{"formula": "Y3ZrRh4", "sg": "P4/mmm", "case": "+2% (001) biaxial strain", "xc": "r²SCAN", "relative change in the (001) interplanar spacing [%]": -2.224}
{"formula": "Y2CoPdC", "sg": "P4/mmm", "case": "-1% (001) biaxial strain", "xc": "r²SCAN", "relative change in the (001) interplanar spacing [%]": 0.252}
{"formula": "Pt9AuSn2", "sg": "P4/mmm", "case": "+3% (001) biaxial strain", "xc": "r²SCAN", "relative change in the (001) interplanar spacing [%]": -4.376}
{"formula": "Zr4Ir4FeCoNi2Al4", "sg": "I-42m", "case": "+4.5% biaxial strain in the (001) plane", "xc": "GGA-PBEsol", "relative change in the (001) interplanar spacing [%]": -5.401}
{"formula": "PdNi2In", "sg": "P4/mmm", "case": "-1% (001) biaxial strain", "xc": "r²SCAN", "relative change in the (001) interplanar spacing [%]": 1.324}
{"formula": "Ti3Mo4", "sg": "I4/mmm", "case": "+1.6% (001) biaxial strain", "xc": "r²SCAN", "relative change in the (001) interplanar spacing [%]": -1.396}
{"formula": "Nb2MnIn", "sg": "P4/mmm", "case": "-1.5% (001) biaxial strain", "xc": "r²SCAN", "relative change in the (001) interplanar spacing [%]": 1.115}
{"formula": "Ti3Cu4", "sg": "I4/mmm", "case": "-1.2% (001) biaxial strain", "xc": "r²SCAN", "relative change in the (001) interplanar spacing [%]": 1.279}
{"formula": "TaNi6Cd", "sg": "P4/mmm", "case": "-3% (001) biaxial strain", "xc": "r²SCAN", "relative change in the (001) interplanar spacing [%]": 3.718}
{"formula": "FePd6Sb", "sg": "P4/mmm", "case": "-1.5% (001) biaxial strain", "xc": "GGA-PBEsol", "relative change in the (001) interplanar spacing [%]": 1.964}
{"formula": "Y3ZnGa2", "sg": "I4/mmm", "case": "-1.5% (001) biaxial strain", "xc": "r²SCAN", "relative change in the (001) interplanar spacing [%]": 1.755}
{"formula": "Pb4Ga4GeS12", "sg": "P-421c", "case": "+1.2% biaxial strain in the (001) plane", "xc": "HSE", "relative change in the (001) interplanar spacing [%]": -0.792}
{"formula": "Ba3Ga4Ge2", "sg": "C2/m", "case": "-0.75% (001) biaxial strain", "xc": "r²SCAN", "relative change in the (001) interplanar spacing [%]": 0.353}
{"formula": "ordered Hf0.5Ti0.5GeO4", "sg": "I-4", "case": "+1.6% (001) biaxial strain", "xc": "r²SCAN", "relative change in the (001) interplanar spacing [%]": -1.385}
{"formula": "La2PbI2", "sg": "R-3m", "case": "+0.5% (001) biaxial strain", "xc": "HSE06+D3", "relative change in the (001) interplanar spacing [%]": -0.487}
{"formula": "MnFePd2Ni4", "sg": "P4/mmm", "case": "+0.5% (001) biaxial strain", "xc": "GGA-PBEsol", "relative change in the (001) interplanar spacing [%]": -0.552}